Simulation summary

compound  symmetry  case  functional  ionization potential (IP) [eV]
(101)-oriented C<sub>10</sub>H<sub>12</sub>CdN<sub>4</sub>O<sub>4</sub> surface  No. 2  terminated by OH (out of C<sub>2</sub>O<sub>2</sub>N<sub>2</sub>H<sub>4</sub>) over C (out of CH), C and H, from the bulk band edges  r2SCAN+rVV10  6.46
CdCN<sub>2</sub> (cadmium carbodiimide)  No. 166  (10-14) surface, terminated by N over CdC, from the bulk band edges  r2SCAN  5.62